First-principles data

crystal	case	theory	remark	length of the shortest bond from chlorine to surface tantalum [Å]	maximum Cl–Ta bond distance to the substrate [Å]	height z (z = 0 at the top heavy atom of the adsorbate-free surface) [Å]
pristine Ta(110)	Cl atom (bonded to 3 Ta of the surface) of the adsorbed product of the step BCl3 → BCl2* + Cl*, coverage 0.81 per nm²	r2SCAN+rVV10	the product may have lower forms	2.52	2.73	1.8